DFT results

1. wurtzite GaN [P63mc], pair made of a native gallium interstitial and cadmium at the gallium position, most stable configuration of each charge state: HSE06 (remark: not checked against measurements) relaxation volume in charge state +2 with the Fermi level at the valence band maximum 21.3 Å^3, relaxation volume for q = +2, EF at the CBM 33.5 Å^3, gradient of formation energy against tensile biaxial strain, (001) plane, charge +2, p-type limit (EF at VBM) -377 meV/%, strain sensitivity of the defect formation energy under [100] uniaxial tensile stress, signed minimum over orientations (q = +2, Fermi level at VBM) -135 meV/%, upper limit over orientations of the formation energy vs. tensile strain slope, uniaxial stress along [100], charge +2, Fermi energy at the valence band edge -115 meV/%